Simulation summary

HISS run on monoclinic Al₃Ru₅Ti₂ in P2/m finished: density of states within about 0.2 eV of the Fermi level = 0.261 states/eV per atom
DFT (PBEsol) run on tetragonal CuNi₅ in P4/mmm, (101) surface, t_film = 9.6 Å finished: density of states within about 0.2 eV of the Fermi level = 1.560 states/eV per atom, spin polarisation near the Fermi level = -77.62 %, largest spin moment on one atom = 0.752 μB
DFT-LDA run on tetragonal ZnYMgCa in P4mm, (110) surface, t_film = 12.6 Å finished: density of states within about 0.2 eV of the Fermi level = 1.015 states/eV per atom
MS-PBEl run on L12 Ir₃Ta, (311) surface, t_film = 3.5 Å finished: density of states within about 0.2 eV of the Fermi level = 1.371 states/eV per atom